Crystal; Case; Functional; Remark; Result
the reaction Hf(CH3NCH2)(N(CH3)2)2(Cp)* → Hf(N(CH3)2)2(Cp)* + CH3NCH2* on Si-terminated HfSi(210) (axes b < c < a); -; RPBE//rev-vdW-DF2; this method puts whole depositions too far uphill; reaction energy with each species adsorbed separately -0.74 eV
(110) surface of silicon with every outermost atom terminated by a single hydrogen atom; "etch step (*Si)SiF3 + HCl(g) → *SiH + SiClF3(g) (HCl breaking the last Si-Si back bond; once the site has reacted with 2 HF), supercell cross-section 1.25 nm²"; r2SCAN+rVV10; "not checked against measurements; may include the relief of strain in an etched pit"; "reaction energy from separated reactants to separated products -2.04 eV; reaction energy before product desorption (relative to isolated reactants) -2.32 eV; E_des of the gaseous product 0.28 eV"